Simulation summary

1. Cd3Hg2SeTe4 (space group Imm2), (100) surface, film 4.6 angstroms in thickness: vdW-DF3-opt2 (remark: doubtful: it includes the strain energy of another functional's geometry) surface energy 0.26 J/m²
2. Zr2NiAsP (space group P6_3/mmc), (11-20) surface, film 5.7 angstroms in thickness: r2SCAN surface energy 1.87 J/m²
3. Hf6GaSb2 (space group P-62m), (10-10) surface, film 19.4 angstroms in thickness: r²SCAN-L (remark: doubtful: it includes the strain energy of another functional's geometry) surface energy 1.61 J/m²
4. MoPt8 (space group I4/mmm), (110) surface, 11.8 Å film: LDA (remark: doubtful: it includes the strain energy of another functional's geometry) surface energy 2.35 J/m²